Relaxed structures from a DFT study of interstitial O near the interface of monoclinic HfO2(001) on amorphous SiO2

They can include metastable forms and reference structures, such as a clean host or a free molecule. Learned potentials proposed many of the starting structures, and made any amorphous part.

A periodic cell (Hf50O179Si39, charge -1, net moment 1 μB), relaxed in r2SCAN:
268
Lattice="11.4649 0 0 0.1224 11.5557 0 0 0 26.6217" pbc="T T T"
O 2.958 8.551 0.018
O 10.557 1.823 0.05
O 8.008 8.881 0.13
O 1.27 6.685 0.172
O 3.457 11.231 0.174
O 6.144 3.981 0.277
O 0.652 9.256 0.489
O 7.505 0.276 0.629
O 2.818 2.403 0.611
O 9.619 5.242 0.568
O 5.529 6.975 0.658
Hf 5.736 11.381 0.742
Hf 3.619 6.666 0.803
Hf 10.045 8.982 0.976
Hf 0.843 2.158 1.171
Hf 7.729 4.426 1.233
Hf 9.198 0.774 1.39
Hf 4.732 3.09 1.399
Hf 2.46 10.037 1.528
Hf 0.168 5.536 1.552
Hf 6.861 7.94 1.657
O 1.238 0.263 1.811
O 8.363 2.664 1.823
O 3.675 4.889 1.794
O 5.884 9.655 1.912
O 10.678 7.32 1.995
O 10.165 10.645 2.397
O 5.557 1.408 2.458
O 0.941 3.74 2.502
O 7.767 6.124 2.451
O 3.317 8.295 2.538
O 10.851 1.702 2.73
O 8.65 8.624 2.72
O 6.345 3.988 2.834
O 1.661 6.224 2.835
O 3.893 10.92 2.816
O 10.365 5.082 3.228
O 8.197 0.525 3.293
O 3.577 2.805 3.272
O 1.274 9.688 3.27
O 5.908 7.521 3.466
Hf 0.38 11.517 3.65
Hf 7.179 2.249 3.699
Hf 2.653 4.587 3.677
Hf 9.53 6.924 3.697
Hf 4.863 9.295 3.742
Hf 4.014 1.006 4.061
Hf 10.899 3.316 4.124
Hf 1.801 7.89 4.102
Hf 8.698 10.265 4.09
Hf 6.345 5.649 4.166
O 1.972 0.74 4.435
O 8.898 3.006 4.515
O 4.351 5.346 4.498
O 6.683 9.988 4.467
O 11.249 7.526 4.566
O 10.574 10.509 5.05
O 5.906 1.276 5.082
O 1.336 3.594 5.089
O 8.247 5.893 5.111
O 3.67 8.205 5.154
O 11.176 1.431 5.341
O 6.632 3.743 5.398
O 2.089 6.04 5.42
O 8.973 8.35 5.379
O 4.406 10.678 5.37
O 3.626 1.999 5.94
O 1.391 8.936 5.918
O 8.309 11.264 5.933
O 10.531 4.354 5.955
O 5.984 6.571 6.053
Hf 1.614 1.706 6.286
Hf 8.518 4.024 6.338
Hf 10.879 8.591 6.335
Hf 6.308 10.929 6.303
Hf 3.952 6.324 6.374
Hf 9.931 0.385 6.704
Hf 5.35 2.717 6.73
Hf 3.126 9.618 6.739
Hf 0.798 5.034 6.774
Hf 7.727 7.317 6.782
O 8.997 2.206 7.143
O 6.743 9.094 7.117
O 2.157 11.412 7.055
O 4.393 4.504 7.152
O 11.336 6.826 7.238
O 6.238 1.017 7.684
O 1.676 3.331 7.714
O 10.905 10.25 7.651
O 8.597 5.629 7.767
O 4.026 7.932 7.771
O 4.803 10.494 7.949
O 0.123 1.266 7.959
O 7.044 3.599 8.005
O 2.466 5.897 8.048
O 9.373 8.169 8.046
O 8.847 0.053 8.528
O 2.02 9.27 8.512
O 4.308 2.41 8.567
O 11.172 4.681 8.628
O 6.686 7.009 8.693
Hf 7.934 1.844 8.909
Hf 5.687 8.783 8.948
Hf 1.106 11.085 8.882
Hf 3.34 4.188 8.977
Hf 10.251 6.489 9.069
Hf 4.724 0.57 9.295
Hf 0.179 2.871 9.373
Hf 7.12 5.181 9.428
Hf 9.394 9.808 9.361
Hf 2.507 7.533 9.455
O 2.724 0.226 9.683
O 7.408 9.514 9.744
O 9.657 2.408 9.888
O 5.11 4.882 9.866
O 0.54 7.088 9.931
O 11.27 10.102 10.219
O 6.609 0.816 10.272
O 2.037 3.154 10.309
O 8.979 5.35 10.393
O 4.439 7.713 10.403
O 7.347 3.271 10.542
O 5.153 10.211 10.527
O 0.474 0.968 10.553
O 2.836 5.582 10.641
O 9.696 7.895 10.75
O 4.334 1.587 11.094
O 2.121 8.839 11.111
O 8.979 10.946 11.149
O 11.267 3.851 11.271
Hf 2.325 1.196 11.535
O 6.729 6.105 11.535
Hf 9.226 3.611 11.593
Hf 4.721 5.914 11.627
Hf 7.071 10.451 11.616
Hf 0.117 8.254 11.716
Hf 6.146 2.181 11.801
Hf 10.757 11.532 11.842
Hf 3.857 9.466 11.908
Hf 1.563 4.584 12.037
Hf 8.414 7.021 12.396
O 7.533 8.752 12.394
O 3.029 11.137 12.383
O 5.013 3.844 12.472
O 1.462 6.885 12.575
O 11.014 9.838 12.731
O 9.644 1.647 12.829
O 2.546 2.884 12.85
O 7.219 0.664 12.906
O 4.007 7.737 13.033
O 7.615 3.072 13.059
O 9.361 4.939 13.082
O 5.472 10.511 13.1
O 0.703 0.668 13.154
O 10.486 7.077 13.21
O 3.294 5.412 13.263
Si 4.008 3.097 13.535
O 4.785 1.598 13.637
Si 2.713 6.899 13.598
Si 8.251 1.71 13.676
O 0.488 4.787 13.672
Si 10.589 5.577 13.946
Si 5.05 0.044 14.261
O 1.591 9.834 14.29
O 8.048 6.922 14.38
Si 0.845 11.311 14.478
O 3.899 3.597 15.018
O 2.274 7.413 15.079
O 3.947 11.019 15.102
O 10.807 11.081 15.093
O 8.182 1.707 15.303
O 6.147 0.253 15.419
O 9 9.148 15.429
O 10.356 5.347 15.538
Si 1.603 8.815 15.564
O 1.552 0.436 15.713
Si 8.252 7.728 15.744
O 11.527 8.704 16.027
Si 10.334 9.822 16.011
Si 6.861 1.42 16.266
Si 2.918 11.133 16.324
O 5.949 2.767 16.422
O 6.828 8.033 16.423
Si 4.566 3.626 16.472
O 2.455 9.611 16.705
O 4.781 5.191 16.797
O 9.095 6.992 16.956
Si 10.269 5.883 17.058
O 3.421 3.011 17.419
O 0.248 6.497 17.467
O 10.063 10.338 17.505
O 3.399 0.358 17.585
O 4.629 7.774 17.643
O 7.143 0.878 17.758
Si 6.106 8.457 17.787
O 6.208 10.049 17.933
Si 4.285 6.215 17.953
O 2.713 6.067 18.206
Si 3.017 1.751 18.336
O 9.988 4.787 18.262
O 1.435 1.738 18.663
Si 1.236 6.383 18.736
Si 6.906 11.224 18.819
Si 9.94 10.643 19.077
O 6.741 7.846 19.161
O 5.133 5.765 19.251
O 10.659 0.428 19.394
O 8.36 10.786 19.438
O 3.924 1.892 19.627
O 1.214 7.762 19.554
Si 10.725 4.458 19.705
O 0.71 5.181 19.679
Si 0.309 1.513 19.812
O 10.637 9.44 19.927
O 10.958 2.89 19.982
O 5.817 11.544 19.963
Si 6.25 6.603 20.063
O 7.525 5.686 20.389
O 1.712 10.154 20.393
Si 0.625 8.94 20.458
Si 4.784 1.137 20.765
O 9.908 5.021 20.99
O 6.138 2.063 21.097
O 1.089 1.026 21.172
O 3.724 11.501 21.423
O 5.526 7.052 21.454
Si 2.082 11.251 21.535
Si 8.447 5.213 21.63
O 5.33 4.449 21.854
O 0.507 8.463 22.007
O 3.902 1.919 22.114
Si 6.349 3.215 22.198
O 7.859 3.803 22.218
Si 5.056 5.91 22.508
O 8.378 6.343 22.804
O 3.53 6.052 22.976
O 1.641 10.6 22.97
Si 0.721 9.29 23.385
O 5.862 2.569 23.629
Si 4.25 2.321 23.698
O 5.977 5.989 23.833
O 10.747 9.71 23.968
O 3.563 3.69 24.147
Si 7.392 6.703 24.061
O 1.444 5.154 24.213
O 10.386 0.64 24.318
O 11.469 2.941 24.342
Si 3.042 5.216 24.291
O 7.182 8.275 24.277
O 3.535 1.16 24.526
O 1.368 8.373 24.553
O 8.338 10.531 24.551
O 10.444 5.311 24.733
Si 9.9 10.779 24.821
Si 0.281 4.395 24.998
Si 11.324 1.591 25.204
Si 7.343 9.502 25.332
O 8.029 6.082 25.428
O 3.572 5.843 25.648
O 5.98 10.218 25.744
O 1.32 1.175 25.816
Si 9.609 6.149 25.82
O 10.173 7.627 26.024
Si 3.213 1.169 26.139
Si 1.436 8.172 26.159
O 10.059 10.75 26.439
O 4.877 1.568 26.548
O 0.564 4.117 26.596

A periodic cell (Hf50O179Si39), relaxed in r2SCAN:
268
Lattice="11.4649 0 0 0.1224 11.5557 0 0 0 26.6217" pbc="T T T"
O 10.587 1.818 0.046
O 2.962 8.569 0.027
O 8.02 8.884 0.136
O 1.279 6.699 0.185
O 3.476 11.239 0.173
O 6.137 3.99 0.264
O 0.651 9.269 0.475
O 2.829 2.409 0.624
O 9.626 5.236 0.574
O 7.497 0.271 0.659
O 5.54 6.961 0.671
Hf 3.622 6.679 0.811
Hf 5.713 11.357 0.777
Hf 10.054 8.974 0.977
Hf 0.853 2.169 1.177
Hf 7.735 4.428 1.222
Hf 9.23 0.767 1.391
Hf 4.73 3.11 1.417
Hf 2.459 10.04 1.532
Hf 0.177 5.54 1.555
Hf 6.878 7.925 1.66
O 1.245 0.269 1.811
O 8.355 2.651 1.792
O 3.673 4.895 1.797
O 5.893 9.636 1.913
O 10.688 7.322 2
O 10.178 10.643 2.401
O 5.567 1.41 2.452
O 0.951 3.739 2.511
O 7.778 6.114 2.452
O 3.321 8.3 2.542
O 10.847 1.704 2.723
O 8.66 8.621 2.723
O 6.351 3.985 2.824
O 1.667 6.226 2.843
O 3.922 10.925 2.794
O 10.377 5.083 3.231
O 8.212 0.528 3.291
O 3.596 2.811 3.283
O 1.285 9.693 3.275
O 5.923 7.519 3.472
Hf 7.186 2.247 3.702
Hf 2.655 4.593 3.69
Hf 9.539 6.923 3.703
Hf 4.87 9.286 3.746
Hf 0.383 11.518 3.654
Hf 4.016 1.002 4.067
Hf 10.907 3.318 4.128
Hf 1.806 7.89 4.111
Hf 8.704 10.262 4.093
Hf 6.353 5.644 4.17
O 1.979 0.74 4.432
O 8.903 3.011 4.5
O 4.358 5.348 4.498
O 6.687 9.991 4.463
O 11.256 7.528 4.57
O 5.911 1.275 5.074
O 1.344 3.593 5.095
O 8.254 5.892 5.112
O 10.58 10.509 5.053
O 3.676 8.203 5.158
O 11.181 1.431 5.336
O 6.638 3.739 5.392
O 2.095 6.038 5.423
O 8.978 8.35 5.381
O 4.406 10.676 5.365
O 3.631 1.989 5.946
O 1.396 8.931 5.93
O 8.312 11.262 5.933
O 10.536 4.349 5.956
O 5.99 6.565 6.056
Hf 1.618 1.705 6.29
Hf 8.521 4.026 6.339
Hf 10.881 8.591 6.342
Hf 6.312 10.927 6.303
Hf 3.959 6.324 6.377
Hf 9.934 0.385 6.705
Hf 5.354 2.717 6.73
Hf 3.132 9.619 6.745
Hf 0.801 5.033 6.78
Hf 7.731 7.317 6.785
O 8.996 2.204 7.135
O 6.742 9.092 7.115
O 2.155 11.408 7.054
O 4.392 4.5 7.151
O 11.339 6.824 7.241
O 6.239 1.014 7.68
O 1.679 3.327 7.717
O 10.908 10.249 7.656
O 8.599 5.626 7.765
O 4.027 7.929 7.775
O 4.804 10.492 7.948
O 0.123 1.267 7.956
O 7.044 3.599 8
O 9.376 8.168 8.047
O 2.468 5.894 8.052
O 8.851 0.054 8.527
O 2.029 9.272 8.531
O 4.315 2.411 8.569
O 11.176 4.681 8.632
O 6.689 7.01 8.695
Hf 7.933 1.843 8.906
Hf 5.689 8.781 8.949
Hf 1.103 11.087 8.884
Hf 3.343 4.183 8.977
Hf 10.251 6.488 9.072
Hf 4.723 0.569 9.295
Hf 0.178 2.869 9.374
Hf 7.119 5.179 9.428
Hf 9.397 9.808 9.364
Hf 2.505 7.522 9.456
O 2.721 0.234 9.677
O 7.409 9.52 9.739
O 9.656 2.41 9.884
O 5.106 4.884 9.866
O 0.536 7.091 9.938
O 11.276 10.095 10.227
O 6.608 0.816 10.272
O 2.04 3.149 10.311
O 8.978 5.349 10.389
O 4.434 7.715 10.409
O 7.345 3.27 10.538
O 5.154 10.209 10.526
O 0.472 0.967 10.552
O 2.831 5.581 10.645
O 9.687 7.899 10.752
O 4.332 1.58 11.098
O 2.119 8.82 11.135
O 8.981 10.947 11.147
O 11.27 3.841 11.279
Hf 2.323 1.194 11.534
O 6.727 6.099 11.534
Hf 9.223 3.61 11.591
Hf 4.721 5.906 11.635
Hf 7.071 10.464 11.61
Hf 0.097 8.266 11.723
Hf 6.145 2.185 11.803
Hf 10.755 11.541 11.85
Hf 3.88 9.45 11.917
Hf 1.572 4.573 12.028
Hf 8.403 7.021 12.396
O 7.514 8.752 12.381
O 3.032 11.119 12.364
O 5.006 3.842 12.475
O 1.463 6.914 12.585
O 11.001 9.846 12.74
O 9.646 1.65 12.833
O 7.22 0.67 12.904
O 2.544 2.879 12.851
O 4.022 7.721 13.04
O 0.717 0.658 13.149
O 7.619 3.078 13.052
O 9.361 4.952 13.068
O 5.47 10.514 13.097
O 10.474 7.094 13.216
O 3.28 5.409 13.26
Si 4.005 3.092 13.544
O 4.783 1.595 13.639
Si 2.721 6.898 13.614
Si 8.251 1.716 13.68
O 0.499 4.836 13.661
Si 10.579 5.591 13.944
Si 5.055 0.044 14.269
O 1.596 9.828 14.291
O 8.019 6.926 14.376
Si 0.857 11.309 14.484
O 3.888 3.6 15.021
O 2.286 7.414 15.09
O 3.955 11.013 15.103
O 10.821 11.082 15.104
O 8.178 1.721 15.304
O 6.159 0.251 15.417
O 9.032 9.129 15.382
O 10.331 5.33 15.523
Si 1.615 8.818 15.576
O 1.57 0.443 15.706
Si 8.252 7.74 15.739
O 11.542 8.705 16.044
Si 10.341 9.814 16.007
Si 6.857 1.429 16.267
Si 2.93 11.141 16.331
O 5.934 2.766 16.416
O 6.847 8.115 16.423
Si 4.553 3.628 16.479
O 2.467 9.618 16.711
O 4.778 5.191 16.801
O 9.081 6.978 16.942
Si 10.251 5.861 17.05
O 3.405 3.02 17.424
O 0.239 6.461 17.442
O 10.016 10.307 17.496
O 3.408 0.374 17.585
O 4.632 7.777 17.614
O 7.138 0.887 17.759
Si 6.091 8.485 17.786
Si 4.283 6.225 17.951
O 6.138 10.083 17.962
O 9.965 4.763 18.248
O 2.709 6.087 18.2
Si 2.992 1.76 18.339
O 1.403 1.723 18.634
Si 1.218 6.343 18.72
Si 6.889 11.245 18.823
Si 9.908 10.615 19.071
O 6.736 7.876 19.152
O 5.133 5.795 19.253
O 10.64 0.391 19.373
O 8.33 10.779 19.435
O 3.874 1.909 19.644
O 0.717 5.106 19.631
O 1.136 7.698 19.569
Si 10.715 4.419 19.684
Si 0.288 1.48 19.792
O 10.573 9.398 19.923
O 5.706 0.042 19.993
O 10.921 2.85 19.973
Si 6.254 6.632 20.06
O 7.536 5.723 20.377
O 1.643 10.101 20.354
Si 0.56 8.894 20.454
Si 4.672 1.128 20.814
O 9.916 5.019 20.966
O 1.079 0.979 21.137
O 6.057 2.07 21.102
O 3.698 11.422 21.299
O 5.539 7.082 21.456
Si 2.085 11.197 21.472
Si 8.455 5.214 21.605
O 5.346 4.482 21.843
O 0.454 8.439 22.014
O 3.915 1.953 22.152
Si 6.345 3.235 22.19
O 7.865 3.79 22.158
Si 5.066 5.937 22.502
O 8.385 6.319 22.808
O 1.657 10.563 22.929
O 3.538 6.069 22.973
Si 0.729 9.276 23.373
O 5.894 2.624 23.644
Si 4.278 2.371 23.687
O 5.976 6.008 23.838
O 10.774 9.709 24.003
Si 7.402 6.695 24.058
O 3.582 3.72 24.194
O 1.456 5.178 24.224
O 10.413 0.642 24.321
O 0.041 2.945 24.343
Si 3.055 5.244 24.293
O 7.204 8.273 24.284
O 1.384 8.363 24.546
O 3.61 1.197 24.552
O 8.355 10.535 24.551
O 10.453 5.302 24.74
Si 9.916 10.787 24.823
Si 0.3 4.402 25
Si 11.355 1.595 25.196
Si 7.367 9.501 25.331
O 8.033 6.075 25.434
O 3.577 5.891 25.648
O 1.357 1.177 25.808
Si 9.614 6.14 25.821
O 6.011 10.236 25.756
O 10.176 7.619 26.032
Si 3.202 1.18 26.138
Si 1.445 8.18 26.15
O 10.041 10.77 26.453
O 4.879 1.569 26.588
O 0.579 4.122 26.602

A periodic cell (Hf50O179Si39), relaxed in r2SCAN:
268
Lattice="11.4649 0 0 0.1224 11.5557 0 0 0 26.6217" pbc="T T T"
O 0.552 4.068 0.039
O 10.479 1.835 0.098
O 2.879 8.627 0.071
O 7.943 8.815 0.107
O 3.437 11.291 0.088
O 1.186 6.713 0.192
O 6.136 4.139 0.294
O 2.761 2.271 0.508
O 9.656 5.273 0.535
O 0.585 9.292 0.501
O 7.442 0.239 0.614
O 5.472 7.002 0.722
Hf 5.672 11.378 0.677
Hf 3.562 6.764 0.9
Hf 9.993 9.003 0.974
Hf 0.767 2.219 1.219
Hf 7.747 4.479 1.229
Hf 9.113 0.775 1.398
Hf 4.712 3.176 1.387
Hf 2.399 10.075 1.546
Hf 0.137 5.57 1.58
O 3.6 4.896 1.736
Hf 6.822 7.974 1.677
O 1.181 0.298 1.77
O 8.298 2.677 1.8
O 5.851 9.713 1.886
O 10.632 7.344 1.997
O 5.464 1.431 2.365
O 10.122 10.677 2.394
O 0.905 3.758 2.538
O 7.743 6.151 2.454
O 3.283 8.334 2.553
O 10.803 1.735 2.737
O 8.611 8.656 2.721
O 6.287 4.012 2.816
O 1.656 6.258 2.833
O 3.848 10.951 2.774
O 3.537 2.848 3.225
O 10.327 5.109 3.231
O 8.133 0.549 3.279
O 1.239 9.723 3.268
O 5.877 7.566 3.485
Hf 7.136 2.286 3.684
Hf 2.614 4.614 3.697
Hf 9.494 6.96 3.709
Hf 4.829 9.34 3.744
Hf 0.331 11.549 3.651
Hf 3.968 1.044 4.024
Hf 1.768 7.922 4.126
Hf 8.661 10.293 4.096
Hf 10.853 3.346 4.152
Hf 6.312 5.678 4.17
O 1.93 0.783 4.403
O 8.847 3.034 4.501
O 4.315 5.383 4.475
O 6.647 10.019 4.455
O 11.221 7.552 4.565
O 5.86 1.31 5.033
O 10.542 10.547 5.043
O 1.304 3.635 5.095
O 8.216 5.925 5.11
O 3.643 8.245 5.154
O 11.144 1.465 5.335
O 4.367 10.721 5.345
O 6.593 3.779 5.382
O 2.06 6.077 5.421
O 8.944 8.384 5.375
O 3.589 2.044 5.899
O 1.358 8.969 5.918
O 8.273 11.297 5.923
O 10.493 4.379 5.96
O 5.952 6.591 6.049
Hf 1.585 1.737 6.284
Hf 8.473 4.055 6.345
Hf 10.846 8.619 6.344
Hf 6.272 10.959 6.295
Hf 3.923 6.356 6.381
Hf 9.897 0.416 6.708
Hf 5.309 2.748 6.714
Hf 3.1 9.651 6.742
Hf 0.767 5.064 6.787
Hf 7.694 7.346 6.787
O 2.132 11.445 7.038
O 8.962 2.235 7.128
O 4.362 4.535 7.141
O 6.711 9.125 7.103
O 11.312 6.859 7.238
O 10.875 10.278 7.642
O 6.204 1.049 7.655
O 1.646 3.354 7.708
O 8.569 5.655 7.764
O 3.999 7.957 7.766
O 0.093 1.293 7.947
O 4.774 10.521 7.933
O 7.01 3.63 7.992
O 2.44 5.92 8.049
O 9.345 8.195 8.04
O 8.818 0.083 8.52
O 4.27 2.434 8.537
O 2 9.3 8.509
O 11.148 4.713 8.623
O 6.658 7.038 8.684
Hf 7.905 1.877 8.904
Hf 5.66 8.812 8.947
Hf 1.081 11.116 8.876
Hf 3.317 4.214 8.982
Hf 10.226 6.519 9.076
Hf 4.697 0.602 9.284
Hf 0.154 2.898 9.37
Hf 7.095 5.21 9.432
Hf 9.372 9.835 9.36
Hf 2.488 7.56 9.461
O 2.7 0.255 9.668
O 7.384 9.538 9.734
O 9.629 2.447 9.867
O 5.088 4.897 9.869
O 0.522 7.106 9.932
O 11.252 10.132 10.204
O 6.582 0.846 10.254
O 2.014 3.184 10.3
O 8.957 5.379 10.388
O 4.424 7.741 10.393
O 0.453 0.998 10.539
O 7.322 3.3 10.53
O 5.128 10.24 10.517
O 2.823 5.61 10.65
O 9.68 7.919 10.746
O 4.308 1.636 11.065
O 2.105 8.852 11.114
O 8.961 10.966 11.138
O 11.246 3.881 11.261
Hf 2.306 1.223 11.526
O 6.713 6.129 11.536
Hf 9.207 3.645 11.586
Hf 4.706 5.929 11.641
Hf 7.052 10.476 11.607
Hf 0.104 8.258 11.723
Hf 6.118 2.211 11.794
Hf 10.746 11.546 11.828
Hf 3.846 9.482 11.907
Hf 1.539 4.607 12.042
Hf 8.398 7.05 12.413
O 7.521 8.781 12.392
O 3.029 11.164 12.359
O 4.997 3.868 12.505
O 1.456 6.895 12.589
O 11.001 9.849 12.714
O 9.638 1.676 12.785
O 2.522 2.907 12.841
O 7.207 0.693 12.877
O 7.602 3.097 13.037
O 4.008 7.726 13.008
O 0.697 0.683 13.129
O 9.339 4.96 13.092
O 5.461 10.529 13.094
O 10.472 7.09 13.204
O 3.28 5.407 13.291
O 4.749 1.608 13.603
Si 8.25 1.734 13.636
Si 3.974 3.115 13.552
Si 2.715 6.903 13.603
O 0.464 4.797 13.671
Si 10.571 5.593 13.959
Si 5.031 0.07 14.248
O 1.612 9.855 14.26
O 8.055 6.967 14.398
Si 0.849 11.325 14.454
O 10.805 11.065 15.044
O 3.826 3.508 15.071
O 2.31 7.439 15.081
O 3.955 11.012 15.107
O 8.218 1.735 15.26
O 6.14 0.332 15.38
Si 1.599 8.83 15.532
O 10.366 5.37 15.557
O 8.939 9.175 15.554
O 1.555 0.47 15.681
Si 8.23 7.714 15.801
O 11.505 8.651 15.901
Si 10.354 9.807 15.979
Si 6.892 1.482 16.212
Si 2.905 11.16 16.311
O 6.004 2.842 16.379
Si 4.589 3.644 16.477
O 6.792 7.888 16.498
O 4.747 5.232 16.716
O 2.389 9.655 16.7
O 9.07 6.965 16.994
Si 10.252 5.874 17.09
O 0.179 6.568 17.538
O 4.495 7.836 17.478
O 10.294 10.353 17.481
O 3.437 0.372 17.562
O 3.57 3.028 17.56
O 6.25 10.112 17.634
O 7.205 0.922 17.695
Si 5.96 8.53 17.702
Si 4.199 6.272 17.834
O 2.64 6.049 18.107
O 10.01 4.737 18.268
Si 3.105 1.732 18.391
Si 7.006 11.164 18.621
O 1.525 1.72 18.7
Si 1.215 6.396 18.755
Si 10.051 10.611 19.04
O 5.028 5.886 19.169
O 6.324 8.181 19.261
O 8.437 10.708 19.259
O 10.732 0.395 19.446
O 1.311 7.754 19.605
O 3.996 1.758 19.725
Si 10.743 4.404 19.71
O 0.688 5.204 19.714
Si 0.395 1.477 19.842
O 7.661 6.178 19.791
O 5.926 11.378 19.804
O 10.709 9.409 19.915
O 11.039 2.849 19.972
Si 6.124 6.746 19.971
O 7.383 4.856 20.394
O 1.79 10.15 20.437
Si 0.696 8.943 20.479
Si 4.834 0.766 20.679
O 9.892 4.838 21.032
O 1.189 1.018 21.204
O 5.893 1.619 21.542
O 5.592 6.758 21.498
O 3.804 11.526 21.538
Si 2.193 11.244 21.578
Si 8.429 4.814 21.682
O 5.326 4.096 22.02
O 0.533 8.49 22.032
O 7.863 3.41 22.319
Si 6.314 2.882 22.434
Si 5.109 5.614 22.541
O 8.282 6.076 22.707
O 3.593 5.744 23.034
O 1.715 10.606 23.015
Si 0.742 9.329 23.399
O 6 5.783 23.884
O 6.066 2.366 23.952
Si 7.396 6.546 24.008
O 10.775 9.809 23.953
O 7.14 8.119 24.249
O 10.101 0.694 24.329
O 1.713 4.681 24.328
O 11.256 2.963 24.405
Si 3.238 5.146 24.511
O 8.271 10.382 24.493
O 3.51 1.39 24.591
O 1.331 8.389 24.577
O 10.709 5.473 24.752
Si 9.795 10.753 24.801
Si 4.788 2.382 24.913
O 4.137 3.848 24.91
Si 0.349 4.342 25.052
Si 11.08 1.595 25.201
O 8.147 5.98 25.334
Si 7.273 9.375 25.29
O 1.105 1.028 25.667
O 3.471 6.207 25.654
O 5.938 10.156 25.715
Si 9.695 6.186 25.785
Si 2.737 1.058 25.981
O 10.143 7.7 26
Si 1.377 8.199 26.177
O 5.189 1.799 26.39
O 9.966 10.754 26.419
